Calculated properties

- Rh in Fm3̄m, random substitution of rhodium by molybdenum, 5.8 per 100 lattice sites: LDA on PBEsol geometries g(EF), electronic density of states per atom at the Fermi level 1.1 states/(eV atom)
- Mo2N in I41/amd, free-standing 0.93 nm diameter [100] nanowire, 24 atoms per repeat, as Mo16N8: PBEsol + non-self-consistent spin-orbit coupling on rescaled r2SCAN geometries g(EF), electronic density of states per atom at the Fermi level 0.574 states/(eV atom)
- Al3Hf in I4/mmm, free-standing 0.7 nm thick (112) film, D022 structure, 3 atomic layers: PBEsol + non-self-consistent spin-orbit coupling on rescaled r2SCAN geometries g(EF), electronic density of states per atom at the Fermi level 0.689 states/(eV atom)
- CoSi₂ in Fm3̄m, random substitution of cobalt by argon, 5.8 per 100 lattice sites, or 17% of the Co sites: LDA on PBEsol geometries (remark: the lattice partly rebuilt itself on relaxing; a cell changed shape, which a film might not allow) g(EF), electronic density of states per atom at the Fermi level 0.28 states/(eV atom)